[GGA-PBEsol] La₂FeAlO₆ (space group R-3) (remark: doubtful: the run may have ended in a false, metastable or unconverged electronic or spin state): near-Fermi-level density of states (DOS, window half-width ≈ 0.2 eV) = 0.502 states/eV per atom, spin polarisation in the vicinity of the Fermi level = -100 %, highest spin magnetic moment among all atomic sites = 0.879 μB